Calculated properties

Crystal & Space group & System & Theory & Remark & Result \\
\hline
Pb2Sn2HgS5 & Cm, #8 & +0.75% biaxial strain in the (010) plane & HSE06 hybrid DFT & without LO-TO splitting & maximum zone-center phonon frequency (no LO-TO splitting) 342 cm^-1 \\
HfNi2Si2 & I4/mmm, #139 & at 10 GPa & HSEsol & without LO-TO splitting & maximum zone-center phonon frequency (no LO-TO splitting) 557 cm^-1 \\
K2PdO3 & C2/m, #12 & - & r2SCAN+D3(BJ)-ATM & - & E_f -1.1 eV per atom \\
Nb4CN & C2/m & - & MS-PBEl & doubtful: it includes the strain energy of another functional's geometry & E_f -0.7 eV per atom \\